Q: What does r2SCAN+rVV10 give for polar orthorhombic (Pca21) HfO2 with Y on 12.5% of the cation sites, Ti on 6.25% of the cation sites and compensating vacancies on 3.12% of the O sites (stress-free, one quasi-random Hf26Y4Ti2O62 cell, uniform polarization reversal with the polar and spacer layers swapping roles) (remark: this method missed its lab check; the polar phase is strongly distorted; real films switch at far lower fields)?
A: The intrinsic E_c from the steepest slope of the path (forward) is 13.5 MV/cm and the backward-switching intrinsic E_c, from the steepest gradient of the energy–polarization path is 5.1 MV/cm.

Task: estimate the DFT (LDA) result for wurtzite AlN co-doped with Ca (16.7% of cation sites) and Zr (16.7% of cation sites) ((0001) thin film, in-plane biaxial strain -1%, one Al32Ca8Zr8N48 quasirandom supercell, homogeneous ferroelectric switching along the path through the planar h-BN-like configuration) (remark: the same calculation in r2SCAN+rVV10 missed its lab check; real films switch at far lower fields).
Answer: intrinsic E_c from the steepest slope of the path (forward) 28.3 MV/cm and backward-switching intrinsic E_c, from the steepest gradient of the energy–polarization path 29.1 MV/cm

Q: What does DFT-PBEsol give for Pca2₁ ZrO2 with 6.25% In on cation sites, compensated by vacancies on 1.56% of O sites ((111) thin film, in-plane biaxial strain -2%, one Zr30In2O63 quasirandom supercell, homogeneous ferroelectric switching along the Pbcm path in which O²⁻ penetrates the cation planes) (remark: the same calculation in r2SCAN+rVV10 missed its lab check; real films switch at far lower fields)?
A: The intrinsic E_c from the steepest slope of the path (forward) is 17.2 MV/cm and the backward-switching intrinsic E_c, from the steepest gradient of the energy–polarization path is 14.2 MV/cm.

Q: What does DFT-PBEsol give for Pca2₁ Hf0.75Zr0.25O2 with 6.25% Ca on cation sites, compensated by vacancies on 3.12% of O sites (σ = 0, one Hf23Zr7Ca2O62 SQS supercell, coherent polarization reversal with polar/spacer layer exchange) (remark: the same calculation in r2SCAN+rVV10 missed its lab check; real films switch at far lower fields)?
A: The intrinsic E_c from the steepest slope of the path (forward) is 9.4 MV/cm and the backward-switching intrinsic E_c, from the steepest gradient of the energy–polarization path is 4.3 MV/cm.

Q: What does r2SCAN+rVV10 give for polar Pca2₁ HfO2 with cation-site fractions of 3.12% Sr and 3.12% W (σ = 0, one Hf30SrWO64 SQS supercell, coherent polarization reversal with polar/spacer layer exchange) (remark: this method missed its lab check; another path to the same state is lower; real films switch at far lower fields)?
A: The intrinsic E_c from the steepest slope of the path (forward) is 11.4 MV/cm and the backward-switching intrinsic E_c, from the steepest gradient of the energy–polarization path is 12.8 MV/cm.

Task: estimate the DFT-PBEsol result for wurtzite GaN co-doped with Ca (16.7% of cation sites) and Zr (16.7% of cation sites) ((0001) thin film, in-plane biaxial strain +2%, one Ga32Ca8Zr8N48 quasirandom supercell, homogeneous ferroelectric switching along the path through the planar h-BN-like configuration) (remark: the same calculation in r2SCAN+rVV10 missed its lab check; real films switch at far lower fields).
Answer: intrinsic E_c from the steepest slope of the path (forward) 19.5 MV/cm and backward-switching intrinsic E_c, from the steepest gradient of the energy–polarization path 19.6 MV/cm

Q: What does r2SCAN+rVV10 give for wurtzite AlN co-doped with Zn (16.7% of cation sites) and Ge (16.7% of cation sites) (stress-free, single Al32Zn8Ge8N48 special quasirandom structure, collective polarization reversal through the hexagonal-BN-like intermediate) (remark: this method missed its lab check; real films switch at far lower fields)?
A: The intrinsic E_c from the steepest slope of the path (forward) is 39.4 MV/cm and the backward-switching intrinsic E_c, from the steepest gradient of the energy–polarization path is 38.5 MV/cm.

Task: estimate the DFT-r2SCAN result for polar orthorhombic (Pca21) HfO2 with Sc on 3.12% of the cation sites and V on 3.12% of the cation sites (stress-free, one quasi-random Hf30ScVO64 cell, uniform polarization reversal through the tetragonal structure) (remark: the same calculation in r2SCAN+rVV10 missed its lab check; real films switch at far lower fields).
Answer: intrinsic E_c from the steepest slope of the path (forward) 18.1 MV/cm and backward-switching intrinsic E_c, from the steepest gradient of the energy–polarization path 15.8 MV/cm